Within HSE06, RbH₂PO₃ (P2₁/c) is found to have a calculated energy band gap of 8.1 eV.